crystal & system & theory & calculated band gap [eV] \\
\hline
Ruddlesden–Popper Sr$_{3}$V$_{2}$O$_{7}$ & under uniaxial strain of +1.2% in the [100] direction & r²SCAN & 0.00 \\